compound & space group & functional & remark & polycrystalline P-wave velocity [km/s] & polycrystalline transverse sound velocity [km/s] & elastic Debye temperature θ$_D$ [K] \\
\hline
Ba$_3$Os$_2$RuRh$_3$P$_6$ & F222, no. 22 & DFT (PBEsol) & - & 4.747 & 2.674 & 329.6 \\
In$_3$Al$_2$GaSb$_6$ & P31m, no. 157 & r2SCAN meta-GGA & - & 4.046 & 2.280 & 237.4 \\
TiV2Ir & F-43m & PET-OMat-S (machine-learned potential) & - & 5.495 & 2.759 & 381.4 \\
InAl$_4$As$_3$Sb$_2$ & Imm2, no. 44 & DFT (PBEsol) & - & 4.861 & 2.696 & 300.3 \\
FePdNi$_4$ & C2/m, no. 12 & DFT (PBEsol) & - & 6.004 & 3.185 & 472.3 \\
RuIr$_3$Co$_2$ & P-1, no. 2 & DFT (PBEsol) & not the ground state & 5.712 & 3.339 & 470.9 \\
NaAg3ZrSeS3 & R3m & GAM & - & 3.016 & 1.600 & 174.8 \\
Sc$_3$Ni$_3$Li$_2$ZnAl$_3$ & Imm2, no. 44 & DFT (PBEsol) & - & 6.198 & 3.457 & 472.1 \\
Cs$_3$RbNa$_2$As$_2$ & P3m1, no. 156 & DFT (PBEsol) & - & 2.425 & 1.406 & 138.4 \\
YAuAgIn & F-43m, no. 216 & PET-OMAD-S (machine-learned potential) & - & 3.465 & 1.555 & 191.4 \\
Au$_9$CuAg$_2$ & Cmmm, no. 65 & DFT (PBEsol) & - & 3.459 & 1.343 & 178.1 \\
Ti$_3$V$_3$Pt$_2$ & R32, no. 155 & HSE06 hybrid DFT & - & 6.072 & 3.385 & 459.9 \\
KTlLiRhF$_6$ & F-43m, no. 216 & DFT (PBEsol) & - & 3.757 & 1.921 & 269.7 \\
Al4GaNP4 & Imm2 & GFN1-xTB (tight binding) & - & 6.785 & 3.789 & 464.8 \\
Mn$_3$FeC$_4$ & Pmm2, no. 25 & r2SCAN meta-GGA & - & 6.445 & 3.467 & 535.2 \\
Cs2AgPbBr5Cl & I4mm & r2SCAN meta-GGA & - & 2.905 & 1.487 & 151.7 \\
GaAl$_2$As$_3$ & Pmn2$_1$, no. 31 & DFT (PBEsol) & - & 5.468 & 3.092 & 360.1 \\
Hg$_2$Zn$_3$CdS$_2$Se$_4$ & P1, no. 1 & DFT (PBEsol) & doubtful: it relaxed to a cell whose proportions differ from the given one's by over 8% & 3.784 & 1.855 & 214.8 \\
Ni$_6$Zn$_2$N & Fm-3m, no. 225 & PET-OMat-S (machine-learned potential) & - & 5.661 & 2.917 & 439.9 \\
Hf$_4$Zr$_2$S$_3$ & P-1, no. 2 & DFT (PBEsol) & - & 4.755 & 2.452 & 306.0 \\
CaCuBi & F-43m, no. 216 & PET-MAD-S 1.6 (machine-learned potential) & - & 3.546 & 2.052 & 233.3 \\
Hf4Zr2VSb2 & Amm2 & DFT (PBEsol) & - & 4.138 & 2.102 & 255.4 \\
ScZrIrAg & F-43m, no. 216 & PET-MAD-S 1.6 (machine-learned potential) & - & 4.304 & 1.940 & 246.7 \\
spinel cadmium aluminate & Fd-3m, no. 227 & MACE-MPA-0 (machine-learned potential) & - & 7.053 & 3.561 & 537.8 \\
Pd$_4$CuNiIn$_6$ & I4/mmm, no. 139 & DFT (PBEsol) & - & 4.137 & 1.811 & 238.6 \\
Ni5Pt3Si4 & I-42m & HSE06 hybrid DFT & - & 5.299 & 2.554 & 360.3 \\
WV$_2$IrO$_8$ & Imm2, no. 44 & DFT (PBEsol) & - & 6.735 & 3.482 & 533.7 \\
Y$_6$Ag$_4$AlGa & I4/mmm, no. 139 & DFT (PBEsol) & - & 4.289 & 2.285 & 268.1 \\
spinel MgGa2O4 & Fd-3m & SG4 & - & 7.337 & 3.860 & 588.1 \\
GaAl$_3$P$_2$Sb$_2$ & Cm, no. 8 & DFT (PBEsol) & - & 5.433 & 3.062 & 349.6 \\
Ga$_2$Al$_{10}$As$_3$P$_5$Sb$_4$ & Cm, no. 8 & PET-MAD-S 1.6 (machine-learned potential) & - & 5.556 & 3.149 & 361.8 \\
Ba$_3$GeO & Pm-3m, no. 221 & DFT (PBEsol) & - & 3.792 & 2.244 & 237.1 \\